Computed values

With r2SCAN, we obtain for As1 Bi1 Pd4 (C2/c, monoclinic) a reflectance at 450 nm of 50 %, a reflectance at 550 nm of 53 %, a reflectance at 633 nm of 55 % and a reflectance at 650 nm of 56 %. Calculations on Pd1 Sn3 Y1 (Cmmm, orthorhombic) with r2SCAN yield a reflectance at 450 nm of 56 %, a reflectance at 550 nm of 58 %, a reflectance at 633 nm of 59 % and a reflectance at 650 nm of 59 %. With r2SCAN, we obtain for MgRh3In3 (R-3m) a reflectance at 450 nm of 50 %, a reflectance at 550 nm of 60 %, a reflectance at 633 nm of 62 % and a reflectance at 650 nm of 63 %. Calculations on V3Ir4Al8 (Pm-3m) with r2SCAN yield a reflectance at 450 nm of 42 %, a reflectance at 550 nm of 42 %, a reflectance at 633 nm of 48 % and a reflectance at 650 nm of 49 %.